Calculated properties

the (010) monoclinic RbVCl₆ surface (C2/m) (17.2 Å slab) was studied in r²SCAN, where its surface energy γ equals 0.06 J/m². Phosphorus substituting for carbon (site 1 of 2) in rhombohedral ordered Ge₀.₅Si₅.₅C (R3m) (1 out of 6) was studied in GGA-PBEsol, where its average DOS within approximately ±0.4 eV of the Fermi level equals 0.143 states/eV per atom. Within TM, Si substituting for As in Ga4P2AsSb (P2221) (1 in 4) (remark: doubtful: it includes the strain energy of another functional's geometry) is found to have an energy of substitution of 1.32 eV. A neutral As interstitial in TiNbCAs (P63mc) (32-atom cell) was studied in rVV10, where its average DOS within approximately ±0.4 eV of the Fermi level equals 0.359 states/eV per atom. Within r²SCAN, niobium substituting for titanium in anatase (TiO₂) (25% Nb-doped, under -1% (001) epitaxial strain) is found to have a computed largest energy gap near the Fermi level of 3.164 eV and a computed HOMO-LUMO gap of 0.000 eV. When undoped TiO2 (anatase, I41/amd) is measured, the band gap is 3.2 eV. monoclinic Sr₃Cu₄Al₂ (C2/m) was studied in r²SCAN, where its ΔHf equals -0.20 eV per atom. Within r²SCAN, iron substituting for nickel (next to 8 Al and 6 Ni) in tetragonal RuNi₃Al₄ (P4/mmm) (1 out of 12) is found to have an energy of substitution of 0.75 eV. Within PBEsol+DMFT, T′-La₄Ni₃O₈ is found to have a maximum PM-phase persistent d-shell moment of 0.487 Bohr magnetons and a largest instantaneous d-shell moment m_inst of 1.055 Bohr magnetons.